DFT results

GaCuNi2 [P4/mmm], +6.75% shear deformation between [110] and [001] by r2SCAN (remark: doubtful) -> mean Fermi speed 3.957 10⁵ m/s
RhRuZrSc [F-43m] by PBEsol (remark: doubtful) -> mean Fermi speed 4.033 10⁵ m/s
GaInZrSc [P4mm] by r2SCAN (remark: doubtful) -> mean Fermi speed 2.692 10⁵ m/s
YAl2 [P6/mmm] by PBEsol -> mean Fermi speed 6.189 10⁵ m/s
GaPdHf [P-6m2] by HSE06 (remark: doubtful) -> mean Fermi speed 5.241 10⁵ m/s
L1₂-ordered AgPt3 by LAK -> mean Fermi speed 4.079 10⁵ m/s
L10 CuAu, -1.6% [001] uniaxial strain by WC (remark: doubtful) -> mean Fermi speed 9.328 10⁵ m/s
Ba2ZnCu [P4/mmm] by r2SCAN+D3(BJ) (remark: doubtful) -> mean Fermi speed 3.758 10⁵ m/s
Ba2IrCu [R3m] by HSE03+SOC (remark: doubtful) -> mean Fermi speed 2.393 10⁵ m/s
NiMoTi2 [P4/mmm] by HSE06 (remark: doubtful) -> mean Fermi speed 5.051 10⁵ m/s
Ag3Pd [Pm-3m] by r2SCAN -> mean Fermi speed 9.818 10⁵ m/s, polarization-averaged intraband plasma energy 7.415 eV, orientationally averaged ρλ figure of merit 9.993 10⁻¹⁶ Ω m²
WCo [Pm-3m], same cell size and shape as CoFe by SCAN (remark: doubtful) -> mean Fermi speed 5.943 10⁵ m/s